Relaxed structures from a DFT study of Fe on In's site in InAlP2 (P-4m2)

They can include metastable forms and reference structures, such as a clean host or a free molecule. Learned potentials proposed many of the starting structures, and made any amorphous part.

A periodic cell (Al12FeIn11P24, charge -1, atomic moments summing to 3.5 μB), relaxed in r2SCAN with forces of up to 0.19 eV/Å left:
48
Lattice="-4.0164 -8.0328 -5.6938 4.0164 -8.0328 5.6938 -8.0328 4.0164 5.6938" pbc="T T T"
Fe -4.016 -8.034 -5.69
Al -2.056 -10.029 -2.893
Al -5.985 -6.042 -2.892
Al -2.047 -6.034 -2.879
P -2.007 -12.037 -1.57
P -6.029 -8.034 -1.556
P -2.014 -8.039 -1.554
P -6.033 -4.033 -1.575
P -2.015 -4.022 -1.564
In -4.002 -12.055 0.001
In 0.007 -12.097 0.015
In -4.024 -8.039 0.005
In -0.002 -8.033 -0.002
In -8.088 -4.023 -0.042
In -4.026 -4.01 -0.009
In -0.004 -3.97 0.02
P 0.009 -14.195 1.45
P -8.044 -6.02 1.544
P -8.041 -2.019 1.54
P -4.017 -2.004 1.549
P -0.021 -1.872 1.451
P -4.021 -10.049 1.566
P 0.014 -10.048 1.553
P -4.014 -6.021 1.554
P 0.022 -6.022 1.563
Al -1.996 -10.046 2.842
Al -6.034 -6.03 2.841
Al -1.994 -6.028 2.844
Al -6.033 -2.006 2.835
Al -1.977 -1.998 2.814
Al -6.039 -10.078 2.873
Al 2.022 -10.007 2.877
Al 2.03 -6.063 2.89
P -6.017 -8.038 4.135
P -1.981 -8.036 4.139
P -6.022 -4.018 4.133
P -1.993 -4.01 4.126
P -6.038 0.004 4.129
P -6.175 -12.037 4.231
P 2.155 -8.043 4.237
In -4 -8.035 5.691
In 0.065 -8.022 5.681
In -4.005 -4.011 5.686
In -4.028 0.004 5.686
P -4.013 -6.023 7.238
P -4.018 -2.002 7.238
P -0.01 -6.017 7.263
Al -2.026 -5.981 8.576

A periodic cell (Al12FeIn11P24, charge +1), relaxed in r2SCAN with forces of up to 0.17 eV/Å left:
48
Lattice="-4.0164 -8.0328 -5.6938 4.0164 -8.0328 5.6938 -8.0328 4.0164 5.6938" pbc="T T T"
Al -6.043 -6.077 -2.893
P -2.018 -12.001 -1.572
P -6.028 -8.044 -1.561
P -6.057 -4.057 -1.592
P -2.049 -4.065 -1.587
P -2.028 -8.042 -1.539
In -4.015 -12.031 0.004
In -4.042 -8.056 0.032
In -8.075 -4.04 -0.005
In -4.05 -4.037 -0.011
P -0.027 -14.297 1.34
P -0.01 -1.762 1.331
P -8.02 -6.036 1.542
P -8.032 -2.02 1.524
P -4.027 -2.021 1.529
P -4.044 -10.065 1.611
P 0.026 -10.046 1.592
P -3.999 -6.03 1.555
P 0.047 -6.011 1.582
Al -10.045 -5.971 2.787
Al -6.006 -6.019 2.842
Al -1.983 -6.008 2.844
Al -10.055 -2.073 2.785
Al -6.03 -2.025 2.835
Al -2.009 -1.964 2.788
Al -6.073 -10.039 2.905
Al -2.005 -10.049 2.859
P -1.947 -8.022 4.132
P -6.018 -4.019 4.138
P -1.97 -3.976 4.097
P -6.029 -0.019 4.131
P -5.993 -8.017 4.151
P -6.298 -12.054 4.334
P 2.26 -8.025 4.339
In -8.014 -8.041 5.67
In -3.969 -8.028 5.692
In 0.04 -8.017 5.733
Fe 4.009 -8.031 5.694
In -8.022 -4.016 5.693
In -3.99 -3.994 5.663
In -8.045 0.011 5.656
In -4.023 -0.003 5.684
P -4.014 -6.007 7.231
P -4.002 -2.004 7.244
P -0.05 -5.992 7.271
Al -5.974 -6.027 8.582
Al -2.074 -6.024 8.588
Al -5.96 -1.993 8.583

A periodic cell (Al12FeIn11P24, charge +1, atomic moments summing to 2.1 μB), relaxed in r2SCAN:
48
Lattice="-4.0164 -8.0328 -5.6938 4.0164 -8.0328 5.6938 -8.0328 4.0164 5.6938" pbc="T T T"
Al -2.008 -9.998 -2.843
Al -6.045 -6.059 -2.839
Al -2.019 -6.068 -2.845
P -2.001 -12.034 -1.558
P -2.051 -4.038 -1.563
P -6.038 -8.033 -1.528
P -2.007 -8.036 -1.511
P -6.089 -4.04 -1.55
In -3.999 -12.04 0.009
In -4.029 -8.044 0.036
In -8.151 -4.022 0.001
In -4.058 -4.023 0.011
In -0.021 -3.935 -0.023
P -0.016 -14.289 1.481
P -8.059 -2.009 1.534
P -4.017 -2.005 1.549
P -0.004 -1.772 1.473
P -4.024 -10.058 1.593
P 0.023 -10.089 1.571
P -8.05 -6.019 1.552
P -4.007 -6.026 1.57
P 0.045 -5.982 1.556
Al -6.066 -10.046 2.843
Al -6.025 -6.02 2.844
Al -1.973 -6.006 2.839
Al -6.045 -2.01 2.828
Al -2.01 -1.968 2.842
Al -1.996 -10.06 2.858
P -6.002 -8.043 4.13
P -1.906 -8.03 4.12
P -6.033 -4.01 4.127
P -1.966 -3.991 4.115
P -6.056 0.006 4.118
P -6.293 -12.06 4.191
P 2.262 -8.038 4.2
In -4 -4.008 5.649
In -8.006 -8.112 5.676
In -3.957 -8.051 5.654
In 0.114 -8.027 5.714
Fe 4.012 -8.028 5.695
In -8.015 -4.022 5.71
In -4.052 0.021 5.68
P -4.019 -6.035 7.186
P -4.012 -1.999 7.203
P -0.014 -6.013 7.257
Al -5.975 -6.05 8.536
Al -2.062 -6.029 8.519
Al -5.965 -1.99 8.541

A periodic cell (Al12FeIn11P24, charge +3, atomic moments summing to 2.4 μB), relaxed in r2SCAN with forces of up to 0.17 eV/Å left:
48
Lattice="-4.0164 -8.0328 -5.6938 4.0164 -8.0328 5.6938 -8.0328 4.0164 5.6938" pbc="T T T"
Al -6.051 -6.061 -2.841
P -2.003 -12.028 -1.556
P -6.092 -4.041 -1.558
P -2.049 -4.045 -1.566
P -6.04 -8.034 -1.538
P -2.004 -8.04 -1.521
In -4.026 -8.036 -0.014
In -8.11 -4.026 0.027
In -4.061 -4.034 -0.025
Fe -0.015 -0.004 0.005
P -0.008 -14.24 1.479
P -8.047 -2.004 1.531
P 0 -1.829 1.468
P -4.026 -10.059 1.618
P 0.02 -10.069 1.577
P -8.04 -6.032 1.552
P -4.006 -6.032 1.592
P 0.046 -5.997 1.563
P -4.024 -2.013 1.561
Al -6.077 -10.01 2.847
Al -1.959 -6.007 2.839
Al -6.048 -2.027 2.839
Al -2.018 -1.971 2.843
Al -1.983 -10.052 2.859
Al -10.02 -5.984 2.855
Al -6.028 -6.015 2.852
Al -10.025 -2.059 2.85
P -5.99 -8.029 4.139
P -1.932 -8.024 4.125
P -6.023 -4.015 4.131
P -1.987 -3.993 4.111
P -6.029 -0.007 4.12
P -6.268 -12.057 4.224
P 2.215 -8.032 4.201
In -8.039 0.03 5.644
In -8.003 -8.066 5.659
In -3.966 -8.039 5.669
In 0.072 -8.03 5.702
In -8.009 -4.023 5.697
In -4.009 -4 5.656
In 0 -3.998 5.658
In -4.037 0.013 5.681
P -4.02 -6.018 7.199
P -4.005 -1.998 7.214
P -0.029 -5.993 7.282
Al -5.982 -6.072 8.525
Al -2.084 -6.054 8.527
Al -5.962 -1.965 8.53

A periodic cell (Al12FeIn11P24, charge -3, atomic moments summing to 2.4 μB), relaxed in r2SCAN:
48
Lattice="-4.0164 -8.0328 -5.6938 4.0164 -8.0328 5.6938 -8.0328 4.0164 5.6938" pbc="T T T"
Al -2.077 -10.044 -2.878
Al -5.955 -6.029 -2.891
Al -2.08 -6.017 -2.886
P -1.983 -12.064 -1.573
P -6.029 -8.035 -1.562
P -2.004 -8.028 -1.567
P -6.023 -4.02 -1.561
P -1.986 -4.003 -1.57
In -8.121 -4.015 -0.078
In -3.984 -12.068 -0.005
In -4.013 -8.041 -0.006
In -0.009 -8.035 0.01
Fe -12.039 -4.021 0.006
In -3.999 -3.995 -0.016
In -0.003 -12.139 0.062
In -0.009 -3.923 0.062
P -0.002 -14.242 1.451
P -8.06 -6.002 1.547
P 0.002 -1.824 1.457
P -4.019 -10.05 1.56
P 0.011 -10.05 1.555
P -4.021 -6.017 1.55
P 0.012 -6.016 1.551
P -8.056 -2.03 1.55
P -4.006 -1.992 1.556
Al -1.996 -10.041 2.845
Al -6.048 -6.036 2.838
Al -1.996 -6.035 2.842
Al -6.035 -1.994 2.826
Al -1.941 -2 2.802
Al -6.037 -10.108 2.885
Al 2.018 -9.97 2.893
Al 2.018 -6.096 2.891
P -6.048 -8.046 4.129
P -1.999 -8.034 4.15
P -6.034 -4.014 4.123
P -1.997 -4.017 4.128
P -6.055 0.012 4.128
P -6.21 -12.055 4.22
P 2.2 -8.031 4.244
In 0.102 -8.024 5.644
In -4.027 -8.045 5.69
In -4.011 -4.019 5.69
In -4.034 0.012 5.684
P -4.018 -6.033 7.245
P -4.019 -2.002 7.241
P 0.011 -6.038 7.256
Al -2.009 -5.966 8.567

A periodic cell (Al12FeIn11P24, charge -2, atomic moments summing to 2.7 μB), relaxed in r2SCAN:
48
Lattice="-4.0164 -8.0328 -5.6938 4.0164 -8.0328 5.6938 -8.0328 4.0164 5.6938" pbc="T T T"
Al -2.073 -10.048 -2.885
Al -5.963 -6.023 -2.899
Al -2.078 -6.017 -2.891
P -1.987 -12.058 -1.569
P -6.026 -8.031 -1.566
P -2.002 -8.031 -1.573
P -6.029 -4.021 -1.56
P -1.991 -4.011 -1.568
In -8.119 -4.016 -0.068
In -3.987 -12.066 -0.003
In -4.011 -8.043 -0.012
In -0.013 -8.033 0.008
Fe -12.043 -4.02 0.006
In -4.004 -3.996 -0.019
In -0.002 -12.135 0.056
In -0.005 -3.927 0.053
P -0.004 -14.23 1.45
P -8.05 -6.009 1.546
P -4.021 -6.02 1.543
P 0.011 -6.012 1.549
P -8.051 -2.024 1.548
P 0.001 -1.836 1.454
P 0.013 -10.05 1.552
P -4.024 -10.047 1.559
P -4.007 -1.995 1.554
Al -1.996 -10.044 2.841
Al -6.041 -6.035 2.842
Al -1.997 -6.034 2.841
Al -6.032 -1.997 2.83
Al -1.943 -2.002 2.8
Al -6.038 -10.105 2.89
Al 2.012 -9.978 2.898
Al 2.012 -6.087 2.894
P -6.04 -8.044 4.134
P -2 -8.036 4.146
P -6.032 -4.014 4.132
P -1.997 -4.015 4.13
P -6.045 0.008 4.131
P -6.201 -12.054 4.228
P 2.187 -8.03 4.239
In 0.097 -8.027 5.644
In -4.022 -8.038 5.695
In -4.009 -4.02 5.695
In -4.025 0.007 5.684
P -4.02 -2.004 7.243
P -4.019 -6.029 7.252
P 0.003 -6.038 7.251
Al -2.007 -5.968 8.575

A periodic cell (Al12FeIn11P24, atomic moments summing to 4.2 μB), relaxed in r2SCAN with forces of up to 0.12 eV/Å left:
48
Lattice="-4.0164 -8.0328 -5.6938 4.0164 -8.0328 5.6938 -8.0328 4.0164 5.6938" pbc="T T T"
Al -2.032 -6.05 -2.881
Al -6.02 -6.046 -2.876
P -2.006 -12.033 -1.565
P -6.028 -8.037 -1.556
P -6.046 -4.034 -1.573
P -2.031 -4.037 -1.571
P -2.015 -8.039 -1.548
In -4.007 -12.043 0.001
In -4.027 -8.043 0.012
In -8.075 -4.026 -0.015
In -4.038 -4.019 -0.006
In -0.009 -3.997 -0.01
Fe -0.004 0 0.003
P -0.012 -14.186 1.448
P -0.005 -1.883 1.445
P -8.034 -6.027 1.546
P -8.039 -2.014 1.537
P -4.019 -2.011 1.545
P -4.027 -10.051 1.578
P 0.016 -10.046 1.568
P -4.01 -6.025 1.552
P 0.024 -6.019 1.563
Al -2.002 -10.044 2.85
Al -10.058 -6.006 2.813
Al -6.022 -6.025 2.841
Al -1.993 -6.02 2.842
Al -6.032 -2.012 2.834
Al -1.992 -1.989 2.814
Al -6.047 -10.057 2.875
P -6.008 -8.031 4.138
P -1.971 -8.028 4.136
P -6.022 -4.016 4.132
P -1.987 -4.001 4.118
P -6.034 -0.005 4.13
P -6.177 -12.048 4.235
P 2.15 -8.033 4.237
In -8.018 -8.054 5.69
In -3.99 -8.032 5.689
In 0.044 -8.024 5.703
In -8.026 -4.018 5.691
In -4.004 -4.006 5.676
In -4.025 0.002 5.685
P -4.013 -6.017 7.232
P -4.01 -2.003 7.236
P -0.021 -6.009 7.259
Al -6 -6.014 8.565
Al -2.037 -6.008 8.566
Al -5.993 -2.02 8.566

A periodic cell (Al12FeIn11P24, charge +2, atomic moments summing to 1.2 μB), relaxed in r2SCAN with forces of up to 0.27 eV/Å left:
48
Lattice="-4.0164 -8.0328 -5.6938 4.0164 -8.0328 5.6938 -8.0328 4.0164 5.6938" pbc="T T T"
Al -6.064 -6.08 -2.884
P -2.022 -11.999 -1.56
P -6.023 -8.046 -1.562
P -6.067 -4.056 -1.597
P -2.061 -4.073 -1.584
P -2.029 -8.046 -1.534
In -4.025 -12.02 0.008
In -4.042 -8.052 0.033
In -8.06 -4.039 0.012
In -4.063 -4.045 -0.007
P -0.019 -14.309 1.358
P -0.006 -1.759 1.352
P -8.018 -6.043 1.539
P -8.031 -2.014 1.521
P -4.03 -2.027 1.524
P -4.042 -10.06 1.613
P 0.022 -10.05 1.593
P -4 -6.031 1.557
P 0.042 -6.008 1.583
Al -10.022 -5.971 2.802
Al -6.003 -6.013 2.842
Al -1.986 -6.002 2.843
Al -10.034 -2.08 2.798
Al -6.031 -2.026 2.837
Al -2.028 -1.966 2.799
Al -6.068 -10.015 2.894
Al -2.008 -10.046 2.859
P -1.932 -8.018 4.126
P -6.018 -4.016 4.137
P -1.972 -3.977 4.097
P -6.025 -0.02 4.136
P -5.982 -8.011 4.157
P -6.323 -12.049 4.316
P 2.274 -8.03 4.313
In -8.051 -0.01 5.637
In -8.008 -8.021 5.651
In -3.954 -8.025 5.691
Fe 4.002 -8.033 5.694
In -8.016 -4.016 5.687
In -3.99 -3.992 5.659
In -4.018 -0.008 5.684
In 0.027 -8.016 5.751
P -4.013 -6.003 7.23
P -4 -2.008 7.247
P -0.052 -5.986 7.267
Al -5.973 -6.057 8.564
Al -2.075 -6.043 8.579
Al -5.962 -1.968 8.569

A periodic cell (Al12FeIn11P24, charge +2, atomic moments summing to 2.9 μB), relaxed in r2SCAN:
48
Lattice="-4.0164 -8.0328 -5.6938 4.0164 -8.0328 5.6938 -8.0328 4.0164 5.6938" pbc="T T T"
Al -6.066 -6.065 -2.837
P -2.011 -12.024 -1.554
P -6.083 -4.043 -1.563
P -2.054 -4.048 -1.568
P -6.033 -8.037 -1.534
P -2.017 -8.04 -1.518
In -4.012 -12.033 0.011
In -4.031 -8.045 0.039
In -8.109 -4.025 0.019
In -4.058 -4.033 0.009
P -0.018 -14.262 1.462
P -8.051 -2.006 1.532
P -4.022 -2.014 1.537
P -0.006 -1.805 1.458
P -4.025 -10.057 1.597
P 0.02 -10.075 1.577
P -8.037 -6.028 1.551
P -4.002 -6.026 1.565
P 0.046 -5.993 1.565
Al -6.061 -10.023 2.846
Al -10.019 -5.981 2.846
Al -6.012 -6.014 2.843
Al -1.977 -6.002 2.84
Al -10.034 -2.06 2.843
Al -6.039 -2.017 2.831
Al -2.032 -1.97 2.843
Al -2.002 -10.054 2.862
P -5.993 -8.032 4.136
P -1.918 -8.023 4.12
P -6.028 -4.011 4.129
P -1.971 -3.988 4.111
P -6.043 -0.003 4.121
P -6.277 -12.059 4.212
P 2.236 -8.034 4.213
In -3.999 -4.005 5.649
In -8.05 0.037 5.648
In -8.005 -8.068 5.656
In -3.957 -8.042 5.666
In 0.074 -8.024 5.733
Fe 4.008 -8.032 5.695
In -8.015 -4.021 5.694
In -4.043 0.012 5.683
P -4.021 -6.023 7.198
P -4.004 -2.005 7.215
P -0.025 -6.005 7.259
Al -5.978 -6.066 8.532
Al -2.069 -6.046 8.523
Al -5.959 -1.967 8.536

A periodic cell (Al24FeIn23P48, charge -1, atomic moments summing to 3.5 μB), relaxed in r2SCAN:
96
Lattice="0 8.0328 11.3876 8.0328 -12.0491 0 8.0328 12.0491 0" pbc="T T T"
In 8.035 -8.124 0.028
In 4.006 -4.007 0.002
In 8.034 -4.035 0.003
In 12.058 -4.009 0.002
In 8.033 0.003 0
In 4.011 4.011 0.003
In 8.034 4.04 0.006
In 12.059 4.01 0.003
In 8.034 8.125 0.027
Fe 8.03 12.05 0.011
P 8.036 -10.189 1.492
P 8.032 -6.058 1.542
P 8.034 -2.015 1.55
P 12.063 -2 1.547
P 4.003 2 1.548
P 8.032 6.061 1.545
P 8.031 10.188 1.489
P 4.003 -1.999 1.55
P 8.032 2.019 1.553
P 12.063 2.002 1.551
P 4.016 6.025 1.552
P 12.05 6.025 1.55
Al 6.027 -6.029 2.849
Al 10.035 -6.03 2.847
Al 6.014 -2.003 2.838
Al 10.052 -2.005 2.838
Al 1.968 1.995 2.824
Al 6.01 2.008 2.84
Al 10.051 2.009 2.841
Al 14.099 1.994 2.822
Al 6.026 6.032 2.849
Al 10.037 6.033 2.847
Al 6.064 10.055 2.822
Al 9.998 10.055 2.82
P 6.026 -4.013 4.136
P 10.042 -4.015 4.137
P 6.024 0.002 4.143
P 10.043 0.002 4.142
P 2.006 4.008 4.137
P 6.025 4.018 4.143
P 10.046 4.02 4.143
P 14.061 4.006 4.134
P 6.028 8.043 4.137
P 10.04 8.045 4.135
P 2.015 -0.002 4.151
P 14.055 -0.001 4.152
In 8.032 -8.028 5.692
In 8.033 -4.016 5.698
In 4.015 -0.005 5.704
In 8.034 -0.002 5.698
In 12.052 -0.006 5.703
In 4.009 4.023 5.698
In 8.035 4.024 5.697
In 12.061 4.024 5.698
In 4.021 8.037 5.693
In 8.035 8.036 5.69
In 12.046 8.037 5.692
In 8.035 12.047 5.694
P 8.036 -6.028 7.24
P 8.031 -2.007 7.241
P 8.032 2.013 7.247
P 12.047 2.011 7.25
P 8.032 14.058 7.246
P 4.018 2.011 7.252
P 4.005 6.032 7.252
P 8.031 6.032 7.252
P 12.058 6.034 7.253
P 4.004 10.035 7.257
P 8.034 10.036 7.252
P 12.063 10.034 7.256
Al 6.015 6.032 8.547
Al 10.045 6.033 8.546
Al 6.018 10.038 8.544
Al 10.048 10.036 8.545
Al 6.024 14.07 8.55
Al 6.039 -2.052 8.575
Al 10.024 -2.052 8.572
Al 6.025 2 8.553
Al 10.038 1.998 8.553
Al 1.994 6.069 8.573
Al 14.072 6.067 8.568
Al 10.037 14.066 8.55
P 6.034 -0.013 9.839
P 10.037 -0.014 9.839
P 2.001 4.028 9.837
P 6.023 4.017 9.839
P 10.043 4.017 9.836
P 14.066 4.031 9.839
P 6.004 8.036 9.85
P 10.043 12.05 9.838
P 6.026 12.053 9.837
P 1.855 8.033 9.907
P 10.064 8.035 9.852
P 14.212 8.029 9.903
In 3.931 8.033 11.359
In 12.137 8.035 11.36

A periodic cell (Al24FeIn23P48, charge +1, atomic moments summing to 3.6 μB), relaxed in r2SCAN:
96
Lattice="0 8.0328 11.3876 8.0328 -12.0491 0 8.0328 12.0491 0" pbc="T T T"
Fe 16.061 -0.002 0.002
In 4.016 4.015 0
In 12.049 4.016 0.001
P 8.033 -10.215 1.479
P 8.032 -6.077 1.533
P 4.013 -2.002 1.543
P 8.031 -2.018 1.542
P 12.047 -2.005 1.545
P 4.016 2.004 1.547
P 8.033 2.025 1.549
P 12.049 2.002 1.545
P 4.015 6.024 1.548
P 12.047 6.025 1.548
P 8.03 6.079 1.538
P 8.03 10.208 1.474
Al 6.023 -6.041 2.834
Al 10.037 -6.041 2.834
Al 6.021 -2.007 2.837
Al 10.037 -2.009 2.837
Al 2.005 1.973 2.826
Al 6.021 2.016 2.846
Al 10.042 2.012 2.845
Al 14.058 1.969 2.826
Al 6.022 6.045 2.838
Al 10.037 6.043 2.838
Al 6.025 10.074 2.822
Al 10.035 10.079 2.822
P 6.022 -4.025 4.124
P 10.044 -4.025 4.125
P 6.024 0 4.139
P 10.039 -0.003 4.141
P 1.997 3.994 4.121
P 6.021 4.034 4.139
P 10.042 4.03 4.138
P 14.066 3.992 4.118
P 6.035 8.059 4.122
P 10.028 8.06 4.12
P 2.016 -0.003 4.165
P 14.05 -0.007 4.162
In 8.03 -8.037 5.679
In 8.032 -4.017 5.67
In 4.033 -0.007 5.712
In 8.03 0.002 5.686
In 12.033 -0.006 5.709
In 4.003 4.017 5.687
In 8.031 4.022 5.687
In 12.058 4.015 5.684
In 4.019 8.042 5.677
In 8.032 8.038 5.685
In 12.045 8.044 5.674
In 8.031 12.046 5.703
P 8.03 -6.02 7.229
P 8.033 -2.017 7.233
P 4.015 2.011 7.249
P 8.031 2.007 7.242
P 12.047 2.011 7.25
P 3.994 6.039 7.248
P 8.03 6.028 7.242
P 12.065 6.038 7.243
P 8.033 14.065 7.246
P 3.995 10.027 7.264
P 8.031 10.033 7.252
P 12.068 10.021 7.266
Al 6.024 2.006 8.54
Al 10.035 2.008 8.539
Al 6.014 6.027 8.535
Al 10.044 6.029 8.532
Al 14.077 6.047 8.55
Al 6.016 10.04 8.543
Al 10.043 10.04 8.544
Al 6.023 14.062 8.539
Al 10.037 14.063 8.544
Al 6.052 -2.03 8.559
Al 10.013 -2.03 8.559
Al 1.98 6.046 8.555
P 6.024 -0.013 9.837
P 10.043 -0.011 9.835
P 2.011 4.03 9.836
P 6.024 4.015 9.831
P 10.043 4.017 9.831
P 14.051 4.031 9.832
P 6.002 8.033 9.838
P 10.063 8.031 9.839
P 6.02 12.054 9.835
P 10.045 12.053 9.836
P 1.847 8.032 9.93
P 14.215 8.03 9.927
In 8.034 -0.077 11.373
In 4.019 4.019 11.386
In 8.032 3.995 11.376
In 12.045 4.018 11.385
In 3.967 8.035 11.371
In 8.032 8.037 11.38
In 12.097 8.031 11.371
In 8.032 12.078 11.379
In 8.03 16.143 11.367

A periodic cell (Al24FeIn23P48, charge -2, atomic moments summing to 2.7 μB), relaxed in r2SCAN:
96
Lattice="0 8.0328 11.3876 8.0328 -12.0491 0 8.0328 12.0491 0" pbc="T T T"
In 3.999 -4 0.002
In 8.032 -4.027 0.009
In 12.066 -4.001 0.004
In 4 4.001 0.003
In 8.031 4.028 0.009
In 12.063 4.002 0.003
Fe 8.027 12.051 0.013
In 8.035 -8.135 0.059
In 8.035 8.135 0.056
P 8.033 -10.222 1.46
P 8.03 -6.039 1.548
P 4.014 6.024 1.548
P 8.03 6.039 1.548
P 12.047 6.025 1.547
P 8.032 10.22 1.455
P 3.998 -1.994 1.55
P 8.031 -2.009 1.558
P 12.065 -1.995 1.552
P 3.999 1.993 1.551
P 8.032 2.009 1.557
P 12.064 1.993 1.551
Al 6.003 -2.006 2.839
Al 10.056 -2.005 2.84
Al 1.941 1.996 2.805
Al 6.005 2.006 2.839
Al 10.056 2.007 2.839
Al 14.121 1.996 2.805
Al 6.025 6.024 2.849
Al 10.034 6.026 2.848
Al 6.091 10.052 2.804
Al 9.971 10.053 2.803
Al 6.025 -6.024 2.85
Al 10.034 -6.024 2.85
P 6.026 -4.012 4.145
P 10.041 -4.012 4.145
P 2.009 -0.002 4.142
P 6.025 0.001 4.146
P 10.04 0.002 4.146
P 14.057 -0.001 4.142
P 2.002 4.008 4.133
P 6.019 4.013 4.149
P 10.046 4.015 4.149
P 14.065 4.008 4.133
P 6.026 8.039 4.133
P 10.039 8.041 4.132
In 8.033 -8.02 5.697
In 8.033 -4.018 5.71
In 4.006 -0.01 5.698
In 8.033 -0.012 5.706
In 12.06 -0.01 5.697
In 3.999 4.026 5.701
In 8.032 4.02 5.698
In 12.066 4.026 5.699
In 4.025 8.036 5.698
In 8.032 8.034 5.686
In 12.04 8.037 5.698
In 8.033 12.047 5.685
P 4.017 2.006 7.248
P 8.03 2.011 7.25
P 12.045 2.008 7.247
P 8.031 10.038 7.25
P 8.03 14.054 7.246
P 8.032 -6.027 7.253
P 8.032 -2.011 7.254
P 4.002 6.031 7.259
P 8.031 6.03 7.25
P 12.057 6.032 7.257
P 4.001 10.037 7.259
P 12.06 10.037 7.26
Al 6.015 6.033 8.547
Al 10.045 6.032 8.548
Al 6.016 10.034 8.544
Al 10.044 10.033 8.545
Al 6.035 -2.072 8.594
Al 10.026 -2.075 8.597
Al 6.021 1.994 8.557
Al 10.039 1.994 8.556
Al 1.992 6.089 8.595
Al 14.068 6.087 8.591
Al 6.023 14.071 8.552
Al 10.036 14.071 8.552
P 6.04 -0.013 9.842
P 10.026 -0.014 9.84
P 1.994 4.028 9.838
P 6.024 4.016 9.84
P 10.042 4.015 9.84
P 14.072 4.029 9.839
P 6.009 8.035 9.85
P 6.024 12.05 9.839
P 10.04 12.049 9.839
P 1.825 8.031 9.941
P 10.056 8.033 9.851
P 14.236 8.031 9.933
In 3.912 8.033 11.339
In 12.152 8.032 11.342
In 8.033 8.032 11.384

A periodic cell (Al24FeIn23P48, atomic moments summing to 4.2 μB), relaxed in r2SCAN:
96
Lattice="0 8.0328 11.3876 8.0328 -12.0491 0 8.0328 12.0491 0" pbc="T T T"
In 8.029 -8.096 0.009
In 4.013 -4.014 0.001
In 8.032 -4.033 0.003
In 12.05 -4.011 0.001
In 8.031 0.003 0.002
In 4.014 4.012 0
In 8.035 4.037 0.008
In 12.055 4.012 0.004
In 8.033 8.094 0.007
Fe 8.032 12.048 0.01
P 8.033 -10.187 1.482
P 8.032 -6.064 1.542
P 4.012 -2.002 1.545
P 8.031 -2.016 1.549
P 12.049 -2.002 1.549
P 4.013 2.004 1.55
P 4.014 6.024 1.545
P 12.047 6.024 1.547
P 8.03 6.065 1.549
P 8.029 10.183 1.477
P 8.028 2.02 1.558
P 12.05 1.999 1.552
Al 6.023 -6.029 2.841
Al 10.038 -6.029 2.842
Al 6.019 -2.009 2.844
Al 10.04 -2.01 2.846
Al 1.994 1.979 2.829
Al 14.07 1.985 2.828
Al 6.02 6.032 2.846
Al 10.04 6.032 2.847
Al 6.037 10.059 2.824
Al 10.024 10.062 2.821
Al 6.015 2.012 2.856
Al 10.042 2.014 2.852
P 6.03 -4.02 4.139
P 10.037 -4.02 4.142
P 6.025 -0.003 4.145
P 10.04 -0.001 4.142
P 1.989 4.002 4.121
P 14.074 4.005 4.123
P 6.038 8.046 4.131
P 10.028 8.05 4.127
P 2.012 -0.009 4.156
P 14.049 -0.006 4.151
P 6.016 4.027 4.153
P 10.045 4.026 4.153
In 8.032 -4.016 5.7
In 4.023 -0.011 5.707
In 8.033 0 5.697
In 12.039 -0.011 5.706
In 3.991 4.017 5.695
In 8.031 4.019 5.701
In 12.069 4.021 5.695
In 4.021 8.041 5.688
In 8.033 8.039 5.695
In 12.046 8.044 5.683
In 8.029 12.048 5.697
In 8.031 16.061 5.694
P 8.028 -6.029 7.243
P 8.031 -2.006 7.248
P 4.013 2.007 7.245
P 8.032 2.007 7.246
P 12.048 2.008 7.243
P 8.031 6.031 7.247
P 8.029 14.056 7.247
P 3.997 6.037 7.254
P 12.061 6.044 7.251
P 4.003 10.027 7.268
P 8.034 10.041 7.252
P 12.063 10.026 7.267
Al 6.023 2.007 8.541
Al 10.04 2.005 8.542
Al 6.015 6.024 8.544
Al 10.044 6.025 8.545
Al 6.021 10.04 8.549
Al 6.021 14.059 8.543
Al 10.037 14.059 8.541
Al 6.046 -2.026 8.573
Al 10.018 -2.027 8.571
Al 1.982 6.04 8.566
Al 14.073 6.043 8.567
Al 10.044 10.044 8.551
P 6.027 0 9.837
P 10.033 -0.003 9.84
P 2.005 4.017 9.837
P 6.023 4.013 9.838
P 10.041 4.012 9.838
P 14.061 4.019 9.838
P 6 8.031 9.844
P 10.061 8.034 9.842
P 6.028 12.052 9.841
P 10.045 12.055 9.843
P 1.855 8.03 9.92
P 14.21 8.031 9.922
In 3.96 8.035 11.376
In 12.102 8.032 11.376

A periodic cell (Al12FeIn11P24, charge +2, net moment 3 μB), relaxed in HSE06:
48
Lattice="-4.0164 -8.0328 -5.6938 4.0164 -8.0328 5.6938 -8.0328 4.0164 5.6938" pbc="T T T"
Al -6.065 -6.058 -2.831
P -6.087 -4.037 -1.553
P -2.058 -4.039 -1.557
P -2.01 -12.032 -1.545
P -6.034 -8.036 -1.53
P -2.015 -8.039 -1.512
In -4.015 -12.035 0.009
In -4.033 -8.04 0.032
In -8.107 -4.023 0.03
In -4.062 -4.031 0.015
Fe -0.004 0.001 0.003
P -0.016 -14.222 1.497
P -8.042 -6.031 1.548
P -8.053 -2.002 1.531
P -4.022 -2.014 1.537
P -0.008 -1.845 1.495
P -4.018 -10.053 1.579
P 0.02 -10.074 1.573
P -4.007 -6.027 1.561
P 0.042 -5.994 1.565
Al -6.051 -10.026 2.836
Al -6.016 -6.014 2.844
Al -1.984 -6.001 2.842
Al -6.039 -2.014 2.833
Al -2.005 -10.055 2.859
Al -10.021 -5.989 2.853
Al -10.033 -2.051 2.851
Al -2.034 -1.978 2.852
P -5.988 -8.035 4.133
P -1.921 -8.026 4.119
P -6.026 -4.01 4.134
P -1.978 -3.995 4.125
P -6.042 0 4.124
P -6.236 -12.057 4.175
P 2.198 -8.035 4.181
In -8.001 -8.065 5.647
In -8.05 0.034 5.643
In -3.958 -8.044 5.665
In 0.069 -8.028 5.733
In -8.015 -4.019 5.687
In -4.004 -4.007 5.656
In -4.042 0.013 5.681
P -4.017 -6.029 7.19
P -0.017 -6.008 7.249
P -4.001 -2.001 7.206
Al -5.975 -6.065 8.526
Al -2.06 -6.045 8.517
Al -5.956 -1.971 8.531
